Computed values

| Formula | Symmetry | Case | Functional | Remark | Calculated smallest valence-to-conduction band gap at the same k-point [eV] | lab value |
|---|---|---|---|---|---|---|
| PbSi$_3$C$_4$ | Cm | in the unit cell of SnSi$_3$C$_4$ | HSE06@PBE | - | 2.665 | - |
| TiHfO$_4$ | C2/m | ε$_{biax}$ = +0.8% in the (001) plane | PBEsol | - | 2.962 | - |
| AlGaAg$_6$F$_{12}$ | R-3m | - | revPBE | - | 0.912 | - |
| In2Hf2O7 | Fd-3m | at 6 GPa | HSE06@PBE | - | 1.987 | - |
| HfTi3O8 | Cmmm | - | HSE06 | - | 3.675 | - |
| Al$_3$P$_2$As | P3m1 | -2.4% biaxial (0001) strain at constant perpendicular cell length | PBE+D3(BJ) | - | 2.421 | - |
| kappa-Al$_2$O$_3$ | - | - | PBE | - | 5.173 | Al2O3 (sapphire, R-3c): band gap = 9.0 eV (300 K) |
| GeZr$_4$O$_{10}$ | I4/mmm | in the unit cell of HfZr$_4$O$_{10}$ | PBEsol | doubtful: the gap is so narrow that the bands may be crossed or inverted | 0.476 | - |
| WS$_2$ | - | isolated sheet, in-plane uniaxial ε = +0.8%, ⊥ shortest lattice translation | HSE06@PBE | - | 2.287 | - |
| B1 SrS | - | external pressure of 3 GPa | GW (G0W0@PBE) | - | 4.463 | SrS (NaCl type, Fm-3m) at ambient pressure: smallest direct gap = 4.83 eV (single crystal, 2 K, direct gap at X point) |
| SnSi3O8 | P3 | - | PBE0@PBE | - | 6.136 | - |
| BeLiAs | P4/nmm | uniaxially strained by +2% along [100] | PBEsol | - | 1.138 | - |